{"compound": "amorphous 1:3:2 indium-gallium-zinc oxide", "system": "Ga atom (bonded to 4 O; 3.95 Å from the defect) at an O vacancy holding one H (charge -1; as H on metal; the missing O was bonded to 1 In, 1 Ga and 1 Zn; nearest metals Zn at 1.8 Å, In at 2.3 Å, Ga at 2.8 Å, Zn at 3.2 Å and Ga at 3.5 Å)", "method": "LAK on r2SCAN geometries", "remark": "such values missed their lab check; a learned potential made the glass; metals trap two of the electrons, and in HSE06 such forms are almost never as stable as charge +1; includes a lasting rearrangement of the glass", "quadrupole interaction constant C_Q of the ⁷¹Ga nucleus [MHz]": 16.1}
{"compound": "a-InGaZnO4 obtained at a quenching rate of 270 K ps⁻¹", "system": "Ga atom (bonded to 5 O; 3.38 Å from the defect) at interstitial H (charge -1; as H on metal; nearest metals Ga at 1.7 Å, In at 2.0 Å, In at 2.7 Å, Ga at 3.1 Å and Ga at 3.1 Å)", "method": "r2SCAN", "remark": "such values missed their lab check; a learned potential made the glass; usually not the lowest form at this charge", "quadrupole interaction constant C_Q of the ⁷¹Ga nucleus [MHz]": 16.5, "η (EFG)": 0.88}
{"compound": "amorphous form of Ga2O3", "system": "Ga atom (bonded to 4 O and 1 H; to 5 O without the defect; 1.80 Å from the defect) at an O vacancy holding two H (charge 0; as two H on metals; the missing O was bonded to 4 Ga; nearest metals Ga at 1.8 Å, Ga at 2.1 Å, Ga at 2.2 Å, Ga at 2.3 Å and Ga at 3.2 Å)", "method": "LAK on r2SCAN geometries", "remark": "such values missed their lab check; a learned potential made the glass", "quadrupole interaction constant C_Q of the ⁷¹Ga nucleus [MHz]": -15.5}
{"compound": "amorphous 2:2:1 indium-gallium-zinc oxide", "system": "Ga atom (bonded to 4 O at 1.82 to 1.89 Å) (the higher in coupling of 2 such), defect-free quenched configuration #7", "method": "HSE06 on r2SCAN geometries", "remark": "such values missed their lab check; a learned potential made the glass", "quadrupole interaction constant C_Q of the ⁷¹Ga nucleus [MHz]": 16.3}